Calculated properties

CrN in I4/mmm, at 5 GPa by PBEsol => cell parameter a 2.867 Å, c lattice constant 4.035 Å, crystallographic density Dx 6.609 g cm⁻³, mean nearest-neighbour distance 2.018 Å, minimum distance from N to its nearest neighbors 2.018 Å, maximum first-shell bond length around nitrogen 2.027 Å [experiment: CrN (fcc, Fm-3m) at ambient pressure: density 6.12 g/cm³]
Co2Si (dicobalt silicide) in Pnma by r2SCAN => N(E) within ~0.4 eV of EF 0.618 states/eV per atom, spin polarisation in the vicinity of the Fermi level -31.61 %, highest spin magnetic moment among all atomic sites 1.021 μ_B
Cd2STe in P3m1, +1% biaxial strain in the (0001) plane by LDA => volume per atom 29.1 Å3/atom
IrRhO4 in Cmmm, at 4 GPa by PBEsol => maximum first-shell bond length around iridium 1.965 Å, relative change in volume ΔV/V0 -1.407 %